First-principles data

formula & symmetry & case & functional & result \\
\hline
CrCuAl & P4/nmm & - & WC & D(E) averaged from about 0.2 eV below to about 0.2 eV above EF 0.419 states/eV per atom \\
TaRu5Si4 & P4/mmm & - & DFT-PBEsol & single-crystal elastic constant C44 69.01 GPa; Voigt-Reuss-Hill Poisson ratio ν_VRH 0.345; longitudinal sound speed in the polycrystalline material 6.274 km/s; transverse elastic wave velocity in the polycrystal 3.052 km/s; Debye temperature (elastic) 435.2 K \\
RuRh4Pt4 & - & (100) film, about 8 Å thick (on the ordered crystal's own axes), with Pd for the outermost Pt & DFT (r2SCAN) & D(E) averaged from about 0.2 eV below to about 0.2 eV above EF 1.395 states/eV per atom \\
PtCu4 & - & slab cut parallel to the (001) plane, around 7 angstroms thick, outermost copper swapped out for iron & HSEsol & D(E) averaged from about 0.2 eV below to about 0.2 eV above EF 0.290 states/eV per atom; spin polarisation near the Fermi level -7.77 %; highest spin magnetic moment among all atomic sites 3.416 μB \\